Calculated properties

aqueous [Cd(C3H3O4)(H2O)5]⁺, octahedral, singlet, ligand bound by 1 carboxyl O, protonated at carboxyl O; ligand, in any protonation state: malonate
functional: ωB97M-V/SMD//B3LYP-D4 with no outer waters
Cd–O(carboxy) WBI: 0.13
min. Cd–O(aqua) Wiberg bond order (WBO): 0.10
maximum cadmium–water bond order (Wiberg): 0.11